Computed values

r2SCAN+rVV10 run on Cs2TcIBr5 in I4mm finished: magnetization M = 0.00 μ_B/atom
r2SCAN+U run on Ca2NiPtO6 in C2/m finished: magnetization M = 0.00 μ_B/atom
r2SCAN run on CaLaCu2O5 in P4/mmm finished: magnetization M = 0.00 μ_B/atom
r2SCAN run on Zr4CoAl in P4/mcc finished: magnetization M = 0.00 μ_B/atom
r2SCAN run on Ca5Zn2In in I4/mcm finished: magnetization M = 0.01 μ_B/atom
r2SCAN+U+rVV10 run on Fe2HBr8 in C2/m finished: magnetization M = 0.00 μ_B/atom
r2SCAN+rVV10 run on Rb2MnTe2 in Ibam finished: magnetization M = 0.00 μ_B/atom
r2SCAN+U+rVV10 run on CrF3·2H2O in P21/c finished: magnetization M = 0.00 μ_B/atom
r2SCAN+U run on Ra2Cu3O4Br2 in I4/mmm finished: magnetization M = 0.09 μ_B/atom
r2SCAN+rVV10 run on C10H10CoF6O5 in P-1 finished: magnetization M = 0.00 μ_B/atom
r2SCAN run on Bi2MgAlO6 in P21/c finished: magnetization M = 0.06 μ_B/atom
r2SCAN run on NiPtZn in C2/m finished: magnetization M = 0.21 μ_B/atom